DFT results

Task: estimate the DFT (r2SCAN) result for a Zn atom (bonded to 4 O; 3.45 Å from the defect) at interstitial H (charge -1; as a hydroxyl; nearest metals Ga at 2.6 Å, Zn at 2.6 Å, Zn at 2.7 Å, In at 3.0 Å and Ga at 3.2 Å) in amorphous InGaZnO4 (remark: not checked against measurements; a learned potential made the glass; it may ionize in a larger cell; metals trap two of the electrons, and in HSE06 such forms are almost never as stable as charge +1; includes a lasting rearrangement of the glass; without the cell's charged background, about 0.2 eV higher per unit of positive charge; with the core hole its sign may differ).
Answer: ΔE_B(Zn 1s, initial state) with respect to the pristine-film Zn average 0.00 eV and ΔE_B(Zn 1s, initial state) with respect to the same site in the defect-free cell -0.03 eV